the decomposition of adsorbed Mo(NH3)(PF3)3 to adsorbed Mo(NH3)(PF3)2 and PF3 over the Mo/N-terminated (001) surface of β-Mo2N was studied in optB88-vdW//rev-vdW-DF2 (remark: this method puts whole depositions too far uphill), where its ΔEr (each adsorbed species calculated separately) equals -0.31 eV.

Within rev-vdW-DF2, CH3CH2CHCH2* → CH3CHCHCH2* + H* on Ir(100) (remark: not checked against measurements) is found to have a ΔEr (each adsorbed species calculated separately) of -0.62 eV.

Co(CH2CHCH)(CO)3* dissociation into Co(CO)3* and CH2CHCH* on the Co/Si-terminated CoSi2(110) surface was studied in r2SCAN+rVV10//rev-vdW-DF2 (remark: this method puts whole depositions too far uphill), where its ΔEr (each adsorbed species calculated separately) equals -1.25 eV.

Within rev-vdW-DF2, the reaction Hf(N(CH3)2)2* + H* → Hf(N(CH3)2)* + HN(CH3)2* on Hf/N-terminated HfN(100) (remark: this method puts whole depositions too far uphill) is found to have a ΔEr (each adsorbed species calculated separately) of 1.73 eV.

Within RPBE//rev-vdW-DF2, the reaction Al(acac)I2* → AlI2* + acac* on Al/Cu-terminated θ-CuAl2(101) (acac: acetylacetonate) (remark: this method puts whole depositions too far uphill) is found to have a ΔEr (each adsorbed species calculated separately) of -0.49 eV.

Within rev-vdW-DF2, Ni(tmeda)Cl2* + Al(C2H5)2* → Ni(tmeda)Cl* + Al(C2H5)2Cl* on the Al-terminated Ni2Al3(10-11) surface (tmeda: tetramethylethylenediamine) (remark: this method puts whole depositions too far uphill) is found to have a ΔEr (each adsorbed species calculated separately) of -0.45 eV.

The reaction Se-Se + H2O → Se-OH + H-Se of one molecule with one Se-Se bond in glassy As2Se3 (at one 2.36 Å bond picked for a low product, with the attacked Se bonded to 1 Se and 1 As, and the leaving Se to 1 Se and 1 As at an angle of 108° to the bond) was studied in r2SCAN on r2SCAN+rVV10 geometries (remark: the same calculation in r2SCAN+rVV10 missed its lab check on reaction energies; a learned potential made the glass), where its product-state energy with the free molecule plus empty glass as the zero of energy (negative = more stable) equals 1.10 eV.

Within rev-vdW-DF2//r2SCAN+rVV10, the reaction BH2* → BH* + H* (decomposition of an adsorbed fragment; the group's H moves to a surface Ge atom that is three or more bonds from its site, and its B atom bonds to a surface Ge atom that is two bonds from its site) at the two atoms of one dimer (Ge-BH2 and Ge-H) on otherwise clean Ge(001)-2×1 at ε∥ = −1.5% (in-plane supercell area 2.48 nm²) (remark: not checked against measurements; a state with two lone dangling bonds may have a lower, spin-polarized form; the surface rearranged as it relaxed) is found to have a reaction energy of 0.77 eV.

SiI3CH3(ads) → CH3(ads) + SiI3(ads) on C54-TiSi2(131), Si/Ti-terminated, Miller indices referred to axes a < b < c was studied in RPBE//rev-vdW-DF2 (remark: not checked against measurements; an adsorbate has partly split), where its ΔEr (each adsorbed species calculated separately) equals -0.26 eV.

the decomposition of CH3OH* to CH3O* + H* over Ru(0001) in the presence of coadsorbed cyclopentadienyl (Cp) at 1.3 nm⁻² (slab cell with a surface area of 1.59 nm²) was studied in optB88-vdW//rev-vdW-DF2 (remark: not checked against measurements), where its ΔEr (each adsorbed species calculated separately) equals -0.63 eV.

Within r2SCAN+rVV10//rev-vdW-DF2, the reaction cyclo[CH2CHCHCHCHCH]* → C6H6* + H* on Al/Ru-terminated RuAl(110) (remark: not checked against measurements; the slab's lower magnetic state isn't used) is found to have a ΔEr (each adsorbed species calculated separately) of -0.67 eV.

Within r2SCAN+rVV10//rev-vdW-DF2, Si2H6* dissociation into SiH3SiH2* and H* on Si-terminated Mo3Si(110) with 5.9 preadsorbed I atoms per nm² (slab cell with a surface area of 1.35 nm²) (remark: not checked against measurements; it may split as it lands) is found to have a ΔEr (each adsorbed species calculated separately) of 0.09 eV.